Simulation summary

At the r²SCAN+rVV10 level, Ca6LaTe8 [No. 225] shows a bulk modulus of 35 GPa.

At the r²SCAN+U level, MgNiO3 [No. 148] shows a bulk modulus of 187 GPa.